Calculated properties

| Formula | Case | Method | Remark | Mean initial-state ΔEB(O 1s) relative to the same atoms with no defect [eV] |
|---|---|---|---|---|
| low-density non-crystalline InGaZnO4 (mass density 5.24 g/cm³) | 12 O atoms (those within 4 Å of the defect) at an O vacancy (charge 0; the missing O was bonded to 2 In and 2 Zn; nearest metals In at 1.5 Å, Zn at 2.3 Å, In at 2.3 Å, Zn at 3.3 Å and Ga at 3.4 Å) | DFT-r2SCAN | not checked against measurements; a learned potential made the glass | 0.01 |